Calculated properties

tetragonal CmOI [P4/nmm] by r²SCAN+rVV10 → formation energy -2.9 eV per atom
monoclinic Li₄NiPdO₆ [C2] by r²SCAN+SOC → spin-orbit-induced spin splitting in the valence band 9 meV, coefficient α of the SOC-induced valence-band spin splitting 0.10 eV Å, conduction-band spin splitting 13 meV
monoclinic Mg₂Au₃Al₂ [C2/m] by r2SCAN meta-GGA → EFG V_zz (Mg) 1.23 ×10²¹ V/m², η_Q(Mg) 0.02, absolute value of the nuclear quadrupole coupling constant of magnesium 5.93 MHz, highest NQR transition frequency for Mg 1.78 MHz, EFG V_zz (Al) -1.60 ×10²¹ V/m², η_Q(Al) 0.03
orthorhombic CaPtIn [Pnma] by r2SCAN meta-GGA → energy width ΔE of the hyperbolic window 0.00 eV, mean imaginary dielectric constant ε₂ due to interband transitions at wavelengths of 800 to 2500 nm 32
hexagonal LaYZn₂Ge₂ [P6₃/mmc] by r2SCAN meta-GGA → ρλ product along the least favorable axis 54.7 ×10⁻¹⁶ Ω m²
tetragonal Zr₃Au₄Sn₄ [I4̄2m] by HSE06 hybrid DFT → calculated min. direct gap 1.16 eV, calculated band gap in the presence of spin-orbit coupling 0.58 eV, calculated min. direct gap (incl. SOC) 1.08 eV
monoclinic CdSe₂O₅ [C2/c] by r²SCAN shifted to the HSE06 gap → index of refraction at 589 nm for light polarized perpendicular to the ab-plane 1.80, n (E ∥ b, λ = 589 nm) 2.00, refractive index for 589 nm light polarised parallel to the a-axis 2.05
RhV2S4 [C2/m] by r2SCAN meta-GGA (remark: metallic, and in good metals electrons carry most of the heat) → Pugh's ratio B/G 1.57, P-wave velocity V_P 5.96 km s⁻¹, transverse sound velocity 3.50 km s⁻¹, mean sound velocity v_m 3.88 km s⁻¹, θ_Debye 458 K, κ_min 1.1 W m⁻¹ K⁻¹
monoclinic RuGe₂ [C2/m] by r2SCAN meta-GGA → average volume of ruthenium atoms by Bader partitioning 17.6 Å3, average volume of germanium atoms by Bader partitioning 15.3 Å3
hexagonal ordered Mg₂PdGe₀.₅Si₀.₅ [P6̄m2] by HSE06 hybrid DFT → calculated band-gap energy 0.0 eV
Ca5Si2Te2 [Cmce] by r²SCAN+rVV10 shifted to the HSE06 gap → calculated E_onset − E_g 0.17 eV, absorption threshold for vertical transitions at α = 10 μm⁻¹ 1.80 eV, direct absorption coefficient at 589 nm 10 per μm, photovoltaic efficiency limit of a 0.5 μm film from direct optical transitions 26.0 %
rhombohedral CaMg₂Pd₂Sn₂ [R3̄m] by r2SCAN meta-GGA → average volume of calcium atoms by Bader partitioning 15.7 Å3, average volume of magnesium atoms by Bader partitioning 6.3 Å3, average volume of palladium atoms by Bader partitioning 27.4 Å3, average volume of tin atoms by Bader partitioning 34.3 Å3